Simulation summary

| Compound | Space group | System | Functional | Remark | Result | expt. |
|---|---|---|---|---|---|---|
| orthorhombic MnSeO<sub>4</sub> | Cmcm | under biaxial strain of -2.25% in the (001) plane | HSE06 | - | maximum local spin moment 4.596 Bohr magnetons | unstrained MnSeO4 (α, NiSO4 type, Cmcm): ordered moment = 4.76 μB (for Mn, 5 K, neutron diffraction) |
| hexagonal RbVBr<sub>3</sub> | P6<sub>3</sub>/mmc | - | rSCAN | - | maximum local spin moment 2.597 Bohr magnetons | ordered moment = 1.53 μB (for V, neutron diffraction) |
| triclinic C<sub>10</sub>H<sub>24</sub>Cu<sub>2</sub>N<sub>4</sub>O<sub>8</sub> | P-1 | under 0.5 GPa pressure | HISS | not the ground state | maximum local spin moment 0.749 Bohr magnetons | - |
| orthorhombic MgV<sub>2</sub>O<sub>5</sub> | Cmcm | - | B3PW91 | - | maximum local spin moment 1.020 Bohr magnetons | - |
| monoclinic H<sub>8</sub>Ni<sub>3</sub>P<sub>2</sub>O<sub>12</sub> | P2<sub>1</sub>/c | - | HSE06 | - | maximum local spin moment 1.773 Bohr magnetons | - |
| Ag2AlFeCl6I2 | P1 | spins ferromagnetic | r²SCAN | - | maximum local spin moment 3.829 Bohr magnetons | - |
| tetragonal NpGa<sub>6</sub> | P4/mmm | - | PBEsol | doubtful: differences from other cells or methods may come from unequal k-meshes, smearings or other settings | maximum local spin moment 4.795 Bohr magnetons | - |
| Mn2RhSe4 | C2/m | spins parallel | WC | - | maximum local spin moment 2.671 Bohr magnetons | - |
| cubic ScMn<sub>2</sub> | Fd-3m | - | HISS | doubtful | maximum local spin moment 4.343 Bohr magnetons; Poisson's ratio ν<sub>H</sub> in the Hill approximation 0.088; polycrystalline longitudinal sound velocity 4.450 km/s; polycrystalline shear wave velocity 2.992 km/s; Θ<sub>D</sub> (elastic) 353.0 K | - |
| HoCo3B2 | #191 | - | MGGAC | - | maximum local spin moment 3.674 Bohr magnetons | HoCo3B2 (phase not stated): ordered moment = 5.08 μB (for Ho, 4.5 K, neutron diffraction) |
| rhombohedral Sc<sub>2</sub>RuAlO<sub>6</sub> | R-3 | - | HSE06 | - | maximum local spin moment 0.885 Bohr magnetons | - |
| cubic TiFe<sub>2</sub>Si | Fm-3m | keeping the TiFe<sub>2</sub>Ge lattice | SCAN | - | maximum local spin moment 0.000 Bohr magnetons | - |
| tetragonal Mg<sub>7</sub>MnO<sub>8</sub> | P4/mmm | -1% strain applied along the [110] axis | HSE06 | - | maximum local spin moment 4.545 Bohr magnetons; median photon energy hν for optical transitions 14.57 eV | - |
| monoclinic CmS<sub>2</sub> | P2<sub>1</sub>/m | -1.6% strain applied along the [001] axis | PBEsol+D4 | - | maximum local spin moment 6.484 Bohr magnetons; energy difference ΔE with respect to the unstrained lattice 2.290 meV per atom; applied uniaxial stress (σ > 0 for tension) -2.481 GPa | - |
| trigonal BaMn<sub>2</sub>F<sub>6</sub> | P-31m | keeping the PbMn<sub>2</sub>F<sub>6</sub> lattice | HLE17 | - | maximum local spin moment 4.702 Bohr magnetons | - |
| hexagonal TaCoPd<sub>6</sub> | P-6m2 | keeping the TaNbPd<sub>6</sub> lattice | HSE06 | - | maximum local spin moment 2.456 Bohr magnetons | - |